At the PBEsol ΔSCF on r2SCAN+rVV10 geometries level, a C atom (in C9H17N2Zr; bonded to H, 2 C and Zr; one of 5 alike) of reacted ZrCp(NMe2)3 (split into C9H17FN2Zr (with F from the slab, with no bond to the surface) and C2H6N (on Si)) on F-covered α-cristobalite SiO2(101) (F coverage = 4.9 nm⁻²) (surface coverage 0.61 nm⁻²) (remark: not checked against measurements; other products may be lower) shows a C 1s CLS vs. gaseous ZrCp(NMe2)3 (C bonded to H, 2 C and Zr) of 0.40 eV.

At the PBEsol ΔSCF on r2SCAN+rVV10 geometries level, a C atom (bonded to H and 2 C; one of 5 alike) of intact adsorbed aniline on aminated (001) surface of monoclinic HfO2 with 3.8 bridging NH2 and 3.8 bridging OH groups per nm² (surface coverage 0.95 nm⁻²) (remark: not checked against measurements; the surface is metastable, as it has a lower form) shows a core-level C 1s binding-energy shift relative to C bonded to H and 2 C in gaseous aniline, a mean over 5 such atoms of -0.53 eV.

According to HSE06 ΔSCF on r2SCAN+rVV10 geometries, a C atom (bonded to 3 H and Si; one of 3 alike) of intact adsorbed SiMe3(NMe2) on bare amorphous Al2O3 substrate (surface coverage 0.90 nm⁻²) (remark: not checked against measurements; one small patch, and a learned potential made the glass; at best metastable, as a reacted form is lower) has a ΔBE(C 1s) vs. C bonded to 3 H and 1 Si in Me3SiNMe2(g) of 0.61 eV.